Ba2Rh5Ge4 (space group Fmmm), neutral N in an interstitial position, 33-atom cell, from the pure elements
functional: r²SCAN
defect formation energy: 0.4 eV

Pt3Ge2 (space group Cmcm), Sn-for-Ge substitution (7-fold site), 1 in 12
functional: GGA-PBEsol
density of states within about 0.4 eV of the Fermi level: 0.391 states/eV per atom

ordered Mg2Si0.5Ge0.5O4 (space group P3m1)
functional: HSE
bulk modulus: 120 GPa

YCuAl2 (space group C2/m), La substituting for Y (20-fold site), 1 in 9
functional: rev-vdW-DF2
density of states within about 0.4 eV of the Fermi level: 0.534 states/eV per atom